DFT-PBE predicts that Ni₇Ho₃C₂ (R-3m) has a unit-cell edge length a of 5.094 Å and a lattice parameter c of 20.86 Å.